## tetragonal Mg2ZnO3 (I4/mmm), +1% (100) biaxial strain
rigid-ion Morse (force field) results
volume: 9.5 Å^3/atom

## tetragonal HfSiO4 (I41/amd), +1.5% [110] uniaxial strain
DFT-r2SCAN results
hole eff. mass (directional harmonic avg.): 2.355 m0
energy relative to the unstrained structure: 1.248 meV/atom
stress along the uniaxial loading direction (positive for tension): 2.650 GPa